First-principles data

formula  system  functional  remark  result
orthorhombic PbZrO₃  manganese in an interstitial position  DFT (r2SCAN)  -  Bader charge of the Mn atom (defect charge +4) 1.63 e; Bader charge of the Mn atom (defect charge +3) 1.58 e; Bader charge of the Mn atom (defect charge +2) 1.32 e; Bader charge of the Mn atom (defect charge +1) 1.11 e; Bader charge of the Mn atom (defect charge 0) 0.80 e; Bader charge of the Mn atom (defect charge -1) 0.91 e
GaN(10-10) clean surface  reaction WF6 → WF5* + F* (dissociative adsorption), in-plane supercell area 0.99 nm²  r2SCAN+rVV10  this method missed its lab check on barriers; a higher saddle may lie on the way; the saddle covers only a later part of the step; the saddle covers only part of the step  reverse barrier 0.05 eV
NH₂ on non-hydrogen-terminated diamond(100)(2×1) with symmetric dimer rows  associative (non-dissociative) adsorption at 0.99 nm⁻²  rev-vdW-DF2//r2SCAN+rVV10  the same calculation in r2SCAN+rVV10 missed its lab check  adsorption energy (negative if bound) -3.56 eV
•N≡Si2Ga dangling bond with an added F, near the interface of Si₃N₄ on polar-face Al₀.₂₅Ga₀.₇₅N  1.3 Å inside a-Si₃N₄, from interface 1, the metal face (0001) of Al₀.₂₅Ga₀.₇₅N against Si₃N₄  DFT (r2SCAN)  one site in one model; the carrier is trapped on other atoms nearby; the site was built around H, so may be tight; a lower structure may be missing; the passivant also bonds to other atoms; not checked against measurements  binding energy (positive if bound) relative to a free F atom (charge 0 before and after) 1.69 eV
reaction Mo(C6H6)2* + O* → Mo(cyclo[CCHCHCHCHCH])(C6H6)* + OH* on Mo(110) precovered with 9.1 O per nm²  slab cell with a surface area of 1.75 nm²  RPBE//rev-vdW-DF2  the barrier may be far too high, as the path may not begin at the reactant's lowest pose  activation barrier from the separately adsorbed reactants 1.56 eV
reaction Mo((CH3)3CN)2(N(CH3)2)2* → Mo(CH3C(CH2)(CH3)N)((CH3)3CN)(N(CH3)2)2* + H* on Si-terminated tetragonal MoSi2(112) precovered with 3.6 I per nm²  slab cell with a surface area of 1.65 nm²  RPBE//rev-vdW-DF2  the barrier may be too high, as the path starts above the reactants' lowest state; it binds differently on the clean surface  energy of the transition state less that on the clean surface, both relative to the gas 2.26 eV
3C-GaP  niobium on the gallium site, spin magnetic moments of 2 and 1 μB in charge states 0 and -1, respectively  DFT (r2SCAN)  the spin is unsure; such values missed their lab check  emission width at 0 K (hole capture at charge -1) 0.11 eV
(110) face of Si with one Si–H bond per top-layer atom  ordered monolayer of the alkene C8H8 (Si-H* + R-CH=CH2 → Si-CH2CH2R*, R = phenyl), molecular coverage 4.79 nm⁻², 2 per periodic cell  rev-vdW-DF2  -  mean number of bonds to the surface 1 per molecule; mean bond length from the molecule's C to the surface's Si 1.92 Å
the reaction RhCl(CO)2* → Rh(CO)2* + Cl* on Rh(211) precovered with 7.5 NH per nm²  1.07 nm² cell  optB88-vdW//rev-vdW-DF2  the same calculation in rev-vdW-DF2 missed its lab check on clean surfaces' barriers; the layer rearranges into a higher form than its reference, and a lower one may exist; an adsorbed state may be short-lived  activation barrier from the adsorbed reactant 0.01 eV
bare amorphous InGaZnO4  one impact of a neutral 15 eV Ar atom, incident along the normal, aimed at a point 0.1 Å from the middle of the widest gap between the top atoms, on a line that passes 1.13 Å from O 1.8 Å below the top and 1.83 Å from Zn 2.4 Å below the top, slab at 0 K  r2SCAN+rVV10 on r2SCAN geometries  not checked against measurements; one trajectory, not a mean; a learned potential made the glass  lasting energy change (of the relaxed slab and whatever left it, at rest, over the untouched slab and the free projectile) 1.74 eV
perovskite CaTiO3 with 1 Mg for Ti and 2 Nb for Ti in 8 formula units  lowest arrangement found, stress-free, space group P1, pseudocubic axes a ≤ b ≤ c  r2SCAN+rVV10  not checked against measurements  lattice constant a 3.830 Å; lattice constant b 3.841 Å; lattice constant c 3.858 Å; volume per formula unit 56.73 Å³; mean bond angle at the anions that join octahedra 152.4 degrees; largest deviation of a cell angle from 90° 1.3 degrees
a shorted capacitor of polar (Pca21) Hf0.5Zr0.5O2 (001) between Mo(110) electrodes  8 cation planes thick, ordered alloy, bcc Mo strained to fit the film, abrupt single-domain model, polarization counted from cubic fluorite, with V in place of all the outermost cations and 1/2 O added for each outermost cation at its top interface, polarized toward the top interface  RPBE on r2SCAN+rVV10 geometries  not checked against measurements; sensitive to spin  out-of-plane electric field in the film (negative if it opposes the polarization) 3.4 MV/cm